Computed values

BaNbP2O8 (space group C2/m, no. 12), uniaxially strained by +2.25% along [100] by r2SCAN (remark: doubtful: a missing or small moment may come from starting with too little spin, or none) → mean density of states in a window of roughly ±0.4 eV centred on EF 0.440 states/eV per atom